DFT results

Crystal, Symmetry, System, Functional, Remark, Electron effective mass m* [m_e]
Ga4Ge2SeS, I-4, -, hybrid DFT (HSE06), -, 0.07
LaY3O6, Cm, -, DFT (LDA), -, 1.01
antifluorite magnesium methanide, -, -, WC, -, 0.26
Ca5MgTe5S, Cm, -, SG4, doubtful, 0.37
Sr2CaO3, P-3m1, -, optB86b-vdW, -, 0.53
Ga8Te5SeS2, Pm, -, rev-vdW-DF2, -, 0.27
B3AlNAsP2, Pm, -, hybrid DFT (HSE06), -, 0.33
Cs2LiSb, Cmcm, -, DFT-PBEsol, -, 0.19
Sc2O2ClBr, Pmm2, "2D sheet, 3-layer-thick film", r2SCAN+D3(BJ), -, 1.17
Mg3Zn4Cd2Se9, Cm, -, DFT (r2SCAN), -, 0.14
TiRuO3, P2_1/m, -, PBEsol+U, doubtful, 1.33
CsAuSe2S, C2/c, -, MS0, doubtful, 1.07
HgIn2PbICl3, Cm, -, DFT-PBEsol, -, 0.34
SrCa3Ge2O8, Amm2, -, DFT-PBEsol, doubtful: it relaxed to a cell whose proportions differ from the given one's by over 8%, 0.42
In2PbF4, I4/mmm, -, DFT (LDA), -, 0.26
In4Se3S, P2/m, -, HSE06+D3, -, 0.15
MgGa2Se3Te, C2, -, vdW-DF-cx, -, 0.19
NbSe2Br2, C2/m, -, DFT (LDA), doubtful, 0.58
AlGaS2F2, Pm, -, rVV10, -, 0.30
Ga2Te5, C2/m, -, r2SCAN+D3(BJ), -, 0.42
Be3HgS4, P-43m, -, r2SCAN+rVV10, -, 0.22
InAsS3, Immm, -, DFT (r2SCAN), -, 0.73
zirconium(IV) selenide, P6_3mc, "2D sheet, 3-layer-thick film", HSE06+D3, -, 0.38
SnGeS3, P2_1/c, -, DFT (LDA), -, 0.95
In2Al6As6BiSb, Cm, -, DFT (r2SCAN), -, 0.10
Ga2Ge2O7, P2_1/c, -, DFT (r2SCAN), -, 0.31
SrCaI4, P2/m, "2D sheet, 2-layer-thick film", r2SCAN+D3(BJ), doubtful, 0.56
ScCuSnS3, Cmc21, -, WC, -, 0.73
Ca2SnS2O2, Pbam, -, DFT-PBEsol, -, 0.34
Li4Mg2Sn2SeS7, P1, -, DFT-PBEsol, -, 0.39
MoSSe, Pnnm, -, DFT (LDA), doubtful, 0.56
SnZnHg2S4, P-42m, -, DFT (r2SCAN), -, 0.43